Computed values

When MgGa₁₂ (Im3̄) is calculated with LAK, the D(E) averaged from about 0.4 eV below to about 0.4 eV above E_F is 0.340 states/eV per atom.